When the reaction O-Ga(NMe2)2* + H → O-Ga(NMe2)(NMeCH2)* + H2 (hydrogen abstraction by a radical; following O-H* + Ga(NMe2)3 → O-Ga(NMe2)2* + HNMe2; the grafted Ga is bonded to one O and one OH of the surface) on α-cristobalite SiO2(101) with 4.9 single Si-OH groups per nm² (lateral cell area of 1.63 nm²) is calculated with r2SCAN+rVV10 (remark: not checked against measurements), the adsorption energy before reaction, E(adsorbed) − E(separated) is -0.07 eV, the net reaction energy including product desorption, from separated reactants to separated products is -0.68 eV, the overall reaction energy at the best site found, separated reactants to separated products is -0.79 eV and the product-complex energy relative to the separated reactants (products adsorbed, not yet desorbed) is -0.59 eV. When Sc diffusion via vacancies in Al3Ni2 [P-3m1] (Sc substituting for Ni together with an Ni vacancy as the initial state, whose lowest-energy solute-vacancy complex places Sc on an Al site) is calculated with r²SCAN (remark: not checked against measurements; an upper bound; activation energies built on it missed their lab check), the activation energy for migration within the (001) plane is 2.56 eV, the upper bound on the migration barrier for three-dimensional diffusion is 2.81 eV and the energy of the highest solute–vacancy exchange transition state above the lowest-energy solute–vacancy pair is 1.68 eV. We ran r2SCAN on HSE06 geometries on Sr on Hf's site in HfZrO4 [Pc] (polar orthorhombic phase, Hf and Zr in alternate (001) planes, charge -1, spin 1/2, about C1 symmetry, nucleus: Sr with 8 O at 2.32 to 3.06 Å, part of the defect, 2.34 Å from the atom with the most spin) (remark: this charge is never the stable one; the isotropic part lacks core polarization) and found that its isotropic ⁸⁷Sr hyperfine coupling constant is -23.9 MHz and its dipolar hyperfine coupling constant T of ⁸⁷Sr (A∥ = a_iso + 2T) is -6.91 MHz. We ran HSE06 on r2SCAN+rVV10 geometries on F_N substitutional defect at the 180° DW on (21-30) in wz-GaN (IDB* wall with one kink per 2.5 unit cells, moving by kink propagation, q = +2, wall area per defect 87 Å²) (remark: not checked against measurements; uncorrected for its images' field, which can attract the wall) and found that its Eb (wall step through the defect, easier direction) is 0.746 eV, its barrier to the wall stepping through the defect in the less favorable direction is 0.752 eV, its overall migration barrier of the domain wall past the defect in the easier direction is 1.489 eV and its ΔE_barrier for the DW to pass the defect, overall, harder direction is 1.592 eV. We ran r²SCAN on an O atom (bonded to 3 Ga; 2.82 Å from the defect) at an O vacancy holding one H (charge -1; as H on metal; the missing O was bonded to 2 Ga and 1 Zn; nearest metals Ga at 1.6 Å, Zn at 1.8 Å, Ga at 3.1 Å, Zn at 3.4 Å and Ga at 3.5 Å) in a-Ga-Zn-O (cation ratio Ga:Zn = 2:1) (remark: not checked against measurements; a learned potential made the glass; metals trap two of the electrons; without the cell's charged background, about 0.2 eV higher per unit of positive charge; with the core hole its sign may differ) and found that its initial-state contribution to the O 1s binding energy shift from the average over O atoms in the defect-free film is -0.13 eV and its initial-state ΔBE(O 1s) vs. the same atom without the defect is 0.04 eV. We ran r2SCAN+rVV10 on a bilayer of ZrSSe (S-Zr-Se from the bottom) sliding from AbC AbC to AbC BcA stacking (stacking order: bottom → top, anions: uppercase) (remark: not checked against measurements) and found that its magnitude of the vacuum-level difference across a freestanding ZrSSe layer on this lattice is 0.072 V, its change in the electrostatic potential discontinuity, top-side minus bottom-side vacuum is -51.4 mV, its switchable 2D sheet polarization (half the size of the change in dipole per area normal to the plane) is 0.227 pC/m, its E_bind in the AbC AbC stacking is 17.25 meV Å⁻², its ΔE_slide out of AbC AbC stacking is 27.52 meV per unit cell and its Eb per area for sliding from AbC AbC stacking order is 2.280 meV Å⁻². When a Sn substitutional on Zn in zinc monoxide (charge state +2) is calculated with PBEsol (partly with r2SCAN force constants) + T-matrix (remark: not checked against measurements; the defect's scattering is probably a little low; a charged defect's resonance can depend on the cell's size; the change in the bonds probably reaches beyond the atoms calculated), the lowest phonon resonance frequency (sharp or broad resonance) in the scattering phase shifts is 2.1 THz. When Pca2₁ ZrO2 ((101) orientation, 0% biaxial strain, uniform P reversal, polar ↔ spacer layer exchange) is calculated with GGA-PBEsol (remark: not checked against measurements), the switched charge density along c divided by two (Ps) is 54.5 μC/cm². When an O atom (bonded to C; one of 5 alike) of intact adsorbed dicobalt hexacarbonyl tert-butylacetylene on fluorinated monoclinic HfO2(-111) with a surface F density of 18.3 × 10¹⁴ cm⁻² (0.76 nm⁻² coverage) is calculated with r2SCAN on r2SCAN+rVV10 geometries (remark: the surface is metastable, as it has a lower form; a bond of the surface opens), the Bader effective charge of oxygen in the ground state is -1.14 e and the range of initial-state O 1s core-level shifts among like atoms (max − min) is 0.21 eV. When P63mc 4H-SiC with 2.78% Pb occupancy of the Si sublattice (1.3×10²¹ cm⁻³) (charge-neutral periodic doping, hexagonal site bonded to 4 carbon atoms, cell fixed to the undoped r2SCAN lattice, dopant site symmetry 3m, no spin-orbit interaction) is calculated with r²SCAN (remark: not checked against measurements; another form is close in energy, and other methods may prefer it), the E(lowest split CBM level, doped) − E_CBM(undoped) is 0.012 eV, the spectral weight of the lowest level of the split conduction band edge is 81 %, the conduction band edge shift ΔEc on doping (second-lowest split level) is 0.223 eV and the spectral weight of the first excited sublevel of the split conduction band minimum (CBM) is 16 %. When a Si dangling bond (backed by two Si and one Ge) with added SH near the interface of HfO2/SiO2 on Si0.75Ge0.25(001) strained to Si (0.5 Å into the Si0.75Ge0.25 from interface 1, the upper (001) face of Si0.75Ge0.25 against SiO2) is calculated with HISS (remark: one site in one model; shallow levels aren't counted; a lower structure may be missing; its depth differs with its charge), the thermodynamically stable charge state for all Fermi levels in the Si0.75Ge0.25 gap is 0.00 e. When the aqueous oxidation of the Si-Ge bond of SiH2-Ge on an edge of a ten-atom cage cut from silicon and capped with H, as on a (100) face, with Si elsewhere (a cluster model of SiGe) by H2O2 (extra explicit H2O: 3, etchant: 1 mol/L, reaction type: multistep oxidation) is calculated with r2SCAN-D4/SMD//B3LYP-D4 (remark: this method missed its lab check; the change with temperature is unreliable; ωB97M-V's barriers for Ge and SiGe are far above those from measured etch rates), the log10 of the Eyring rate constant per bond (s⁻¹) at 80 °C and 1 M etchant is -1.3. When thermal ALD of CuAl2 on Al-terminated θ-CuAl2(001) from [Cu(Me-amd)]2, then Al(CH3)3, then H2 (doses: 10 Pa for 2 s then 100 Pa for 10 s then 100 Pa for 10 s, with 5 s purges, Me-amd: N,N'-dimethylacetamidinate) is calculated with a mean-field microkinetic model on r2SCAN+rVV10//rev-vdW-DF2 (worse than guessing on published processes) (remark: this model missed its lab check; growth from the precursor alone may be false; the precursor already loosens a ligand as it lands; the model has no sink for the precursor's carbon, so any that stays limits growth; saturation is unsure, as dense layers rebuild the surface; growth, off the film's composition, with solid AlN favoured; the co-reactant alone keeps depositing its own metal), the net growth per cycle of copper at a deposition temperature of 300 °C is 2.4 atoms/nm². When the gas-phase ligand exchange via proton transfer RhCl3 + (CH3)3CNH2 → Rh((CH3)3CNH)Cl2 + HCl is calculated with PBE0-D3(BJ)//ωB97X-D3(BJ) (remark: the same calculation in ωB97M-V missed its lab check on activation energies; a ground state's spin is unsure), the activation enthalpy at 298 K relative to the separated reactants on the singlet surface is -33.0 kJ mol⁻¹. We ran RPBE//r2SCAN+rVV10 on the reaction O-H* + Ga(NMe2)3 → O-Ga(NMe2)2* + HNMe2 (first ligand exchange) on hydroxylated β-Ga2O3(010), with 5.8 terminal OH and 5.8 bridging OH per nm² (1.37 nm² cell) (remark: r2SCAN+rVV10 missed its lab check on barriers; a higher saddle may lie on the way; other bonds change too; the saddle covers only a later part of the step; the saddle covers only part of the step) and found that its reverse barrier from the adsorbed products is -0.05 eV. When a free-standing 1.08 nm diameter [100] nanowire of ScAl [Pm-3m] (16 atoms per repeat, as Al8Sc8, 300 K, current along the wire) is calculated with RPBE on rescaled r2SCAN geometries (remark: not checked against measurements; functionals differ widely on its moments; its moments gain little, and may vanish with more k-points), the ballistic Landauer conductance is 7.35 G₀, the Sharvin conductance per unit area is 0.612 ×10¹⁵ S/m², the ballistic conductance per unit area relative to bulk is 1.61 and the conductivity normalised by its bulk value at the same constant τ is 1.53. When a single chromium atom on the (100) face of iridium is calculated with RPBE (remark: the same calculation in r2SCAN+rVV10 missed its lab check on barriers; functionals disagree on its spin), the ΔE_hop, easy direction is 0.745 eV. We ran optB88-vdW//rev-vdW-DF2 on the reaction SiH4* → SiH3* + H* on Si-terminated TaSi2(10-12) precovered with 7.9 Br per nm² (1.53 nm² cell) (remark: the same calculation in rev-vdW-DF2 missed its lab check on clean surfaces' barriers; the layer has a lower arrangement that the search missed; the surface itself rearranges; the layer rearranges into a higher form than its reference, and a lower one may exist; may include a further rebuilding of the surface; getting through the layer probably has a higher barrier) and found that its transition-state energy referenced to the vapor-phase reactant is 1.30 eV. We ran r2SCAN+rVV10//rev-vdW-DF2 on the Bi(O2CCF3)3 crystal (molecules joined by long bonds, space group P21/c, 4 formula units per primitive cell) (remark: the same calculation in rev-vdW-DF2 missed its lab check on differences between like compounds) and found that its electronic sublimation energy (no vibrational corrections) is 186.8 kJ mol⁻¹ and its ΔH_sub(298 K) is 181.2 kJ mol⁻¹. We ran r2SCAN+rVV10 on rev-vdW-DF2 geometries on an ordered monolayer of the alcohol C12H26O (R-OH → RO* + ½ H2, R = dodecyl) on clean gold (111) surface (4.58 molecules/nm², 1 per cell) (remark: this kind of calculation missed its lab check; such changes were mostly too negative; without the herringbone reconstruction) and found that its work function shift ΔΦ on coating is -0.78 eV. When the reaction Ru(Cp)* + O* → Ru* + cyclo[CH(O)CHCHCHCH]* on Ru(10-15) is calculated with harmonic transition-state theory on r2SCAN+rVV10//rev-vdW-DF2 (remark: the same calculation in rev-vdW-DF2 missed its lab check on barriers; an adsorbate's ring lies on the surface, and has nearly left its metal; the saddle is only one stage's, and another may be higher; the barrier may be far too high, as the path may not begin at the reactant's lowest pose; DFT didn't follow the whole path), the 200 °C forward rate constant per site at unit coverages, log10(k/s⁻¹) is -14.0, the 300 °C forward rate constant per site at unit coverages, log10(k/s⁻¹) is -9.3 and the 400 °C forward rate constant per site at unit coverages, log10(k/s⁻¹) is -6.0. We ran rev-vdW-DF2 on the reaction RhCl(CO)2* → Rh(CO)2* + Cl* on Si-terminated MnP-type RhSi(011) (axes b < a < c) precovered with 12.6 H per nm² (1.58 nm² cell) (remark: this method missed its lab check on clean surfaces' barriers; the layer rearranges into a higher form than its reference, and a lower one may exist; it may split as it lands) and found that its barrier height from the adsorbed reactant to the transition state is 0.36 eV. When the aqueous cleavage of the Si-O bond of Si(CF3)(OH)2-OSiH3 (a cluster model of a low-k film or a silane's monolayer) by water (helped by H3PO4) (3 further explicit waters, etchant at 1 mol/L, an alternative to the lowest path found, associative path) is calculated with ωB97M-V/SMD//B3LYP-D4 (remark: this method missed its lab check), the free energy of activation ΔG_act (25 °C, max. rise from reactants or any prior minimum) is 56.1 kJ mol⁻¹. We ran HSE06 on r2SCAN geometries on a Ga atom (bonded to 5 O; 3.33 Å from the defect) at interstitial H (charge -1; as H on metal; nearest metals In at 1.7 Å, In at 3.0 Å, Ga at 3.1 Å, Ga at 3.3 Å and Ga at 3.6 Å) in amorphous In-Ga-Zn-O (In:Ga:Zn = 2:3:1) (remark: such values missed their lab check; a learned potential made the glass; usually not the lowest form at this charge) and found that its ⁷¹Ga QCC (C_Q) is -10.5 MHz.